Simulation summary

manganese aluminum fluoride (MnAlF5) [Cmcm, #63]
functional: DFT-HSE06
calculated least direct gap: 6.07 eV
density: 3.44 g/cm³
energy above competing phases: 8 meV/atom
experiment: MnAlF5 (Ama2): density = 3.52 g/cm³ (pycnometry)

Mg2TeI2 [R-3m, #166]
functional: HSE06+D3
energy of formation: -1.13 eV/atom

Ag3AsS3 [C2/c, #15]
functional: DFT-HSE06
net moment: 0.00 μB/atom

cesium rubidium selenide (CsRbSe5) [P212121, #19]
functional: r²SCAN+rVV10
density: 4.46 g/cm³
energy above competing phases: -1 meV/atom
cohesive energy: 2.89 eV/atom

cesium gold oxide (Cs3AuO) [P63/mmc, #194]
functional: r²SCAN+rVV10
energy of formation: -0.87 eV/atom

sulvanite-type VCu3Te4
functional: a photodiode's simulation (drift-diffusion, with HSE06's gap and AMSET on r²SCAN's bands)
photodiode bandwidth: 20.69 GHz
bandwidth-efficiency product: 20.69 GHz
saturation current density: 1263.6 A/cm²
quantum efficiency at 630 nm: 100 %

Sr2MnWO6 [P21/c]
functional: r²SCAN+U
shear modulus: 64 GPa
Young's modulus: 166 GPa

intermetallic K3In4Bi4(121) surface [Immm, #71]
functional: r²SCAN+rVV10
remark: perhaps lowered by a distortion
surface energy: 0.36 J/m2

Cd2Sn2AsP3 [C2]
functional: r²SCAN+rVV10
lattice thermal conductivity in its best direction at 300 K by the Boltzmann equation in r2SCAN: 12.71 W/(m K)

yttrium copper telluride (Y4CuTe3) [Cmmm, #65]
functional: DFT-HSE06
remark: without scattering by electrons; metallic, and in good metals electrons carry most of the heat; the lattice part leaves out scattering by electrons, so may be too high
lattice thermal conductivity along a at 300 K by the Boltzmann equation in HSE06: 8.25 W/(m K)
lattice thermal conductivity along b at 300 K by the Boltzmann equation in HSE06: 6.38 W/(m K)
lattice thermal conductivity along c at 300 K by the Boltzmann equation in HSE06: 7.63 W/(m K)
mean lattice thermal conductivity with one isotope of each element at 300 K by the Boltzmann equation in HSE06: 7.51 W/(m K)
lattice thermal conductivity in its best direction at 300 K by the Boltzmann equation in HSE06: 8.25 W/(m K)

NaScGe2O6 [C2/c]
functional: DFT-HSE06
calculated least direct gap: 5.70 eV
calculated band gap with spin-orbit coupling: 5.63 eV

Hf3ZnO [Cmcm]
functional: DFT-r2SCAN
energy of formation: -1.25 eV/atom

SnSiO4 [I-4, #82]
functional: DFT-r2SCAN
shear modulus: 13 GPa
Young's modulus: 33 GPa

iron germanide (Fe13Ge2) [C2/m, #12], (310) surface plane
functional: DFT-r2SCAN
work function: 3.98 eV

wurtzite-derived MoZn3N4, temperature: 300, grain: 20, mass of: Mo, mass: 183.8
functional: Boltzmann equation in r²SCAN, with Mo's mass set to 183.8
mean lattice thermal conductivity in grains of 20 nm at 300 K by the Boltzmann equation in r2SCAN, with one element's mass changed: 6.32 W/(m K)

magnesium hafnium nitride (MgHfN2) [Pnma, #62]
functional: DFT-r2SCAN
density: 8.81 g/cm³
energy above competing phases: 255 meV/atom
cohesive energy: 5.84 eV/atom

Mn3Se2S4 [Pbca, #61]
functional: DFT-r2SCAN
volume: 19.7 Å³/atom

cerium silver silicide (CeAg2Si2) [I4/mmm, #139], (001) surface plane
functional: DFT-r2SCAN
surface energy: 1.31 J/m2

intermetallic Au3Cd [Pm-3m, #221]
functional: DFT-r2SCAN
bulk modulus: 132 GPa

dysprosium nickel silicide (Dy2NiSi2) [C2/m, #12]
functional: DFT-r2SCAN
remark: 4f moments left out; the magnetic order is undecided
largest atomic moment: 0.16 μB
magnetisation: 0.08 T
size of the spin polarisation at Fermi level: 38 %

potassium silver phosphide (K3Ag3P2) [R-3m, #166]
functional: a model fitted to full electron-phonon transport (PBEsol, on bands fitted to HSE06's, with spin-orbit coupling)
best power factor with holes, as a mean over directions, by a model fitted to full matrix elements: 8.0 μW/(cm K²)

trechmannite (AgAsS2)
functional: r²SCAN+rVV10
shear modulus: 16 GPa
Young's modulus: 41 GPa

intermetallic LuNiAl2 [Cmcm, #63]
functional: DFT-r2SCAN
net moment: 0.00 μB/atom

ilmenite-type TiMgO3
functional: r²SCAN, quasi-harmonic to first order
mean linear thermal expansion at 300 K by r2SCAN: 8.1 10⁻⁶/K
mean linear thermal expansion from 300 to 1000 K by r2SCAN: 9.9 10⁻⁶/K
mean Grüneisen parameter at 300 K by r2SCAN: 1.42
thermal pressure coefficient at 300 K by r2SCAN: 4.17 MPa/K
experiment: linear thermal expansion coefficient = 9.2 10⁻⁶/K (313 to 673 K, commercial dielectric ceramic grade)

cerium hafnium oxide (CeHf3O8) [P-1, #2]
functional: DFT-r2SCAN
density: 9.10 g/cm³
energy above competing phases: 62 meV/atom
cohesive energy: 7.53 eV/atom

zirconium nickel arsenide (Zr2NiAs) [P21/m, #11]
functional: r²SCAN+rVV10
net moment: 0.00 μB/atom

strontium calcium oxide (SrCa2O3) [P-3m1, #164]
functional: DFT-r2SCAN
lattice thermal conductivity along a at 300 K by the Boltzmann equation in r2SCAN: 9.52 W/(m K)
lattice thermal conductivity along b at 300 K by the Boltzmann equation in r2SCAN: 9.52 W/(m K)
lattice thermal conductivity along c at 300 K by the Boltzmann equation in r2SCAN: 8.28 W/(m K)
free path beyond which half of the heat is carried at 300 K by the Boltzmann equation in r2SCAN: 31.7 nm
mean lattice thermal conductivity with one isotope of each element at 300 K by the Boltzmann equation in r2SCAN: 9.19 W/(m K)
share of the heat-carrying phonons' scattering that is by four-phonon collisions at 300 K by the Boltzmann equation in r2SCAN: 6.4 %

zinc chromium fluoride (ZnCrF5) [C2/c, #15], (110) surface plane
functional: r²SCAN+U
surface energy: 0.51 J/m2

Sc2GeTe4 [C2/m, #12]
functional: DFT-HSE06
calculated band gap: 1.46 eV

thulium tantalum germanide (Tm2Ta3Ge4) [P21/c, #14]
functional: DFT-r2SCAN
energy of formation: -0.72 eV/atom

platinum silicide (Pt4Si) [P4/nmm, #129]
functional: r²SCAN, intrinsic part, bands filled at 300 K
spin Hall conductivity in r2SCAN with the spin along its own flow: 193 ħ/e S/cm
spin Hall conductivity in r2SCAN: 821 ħ/e S/cm

Al6Sr4O12Se [I-43m, #217]
functional: r²SCAN+rVV10
density: 3.24 g/cm³
energy above competing phases: 17 meV/atom
cohesive energy: 6.18 eV/atom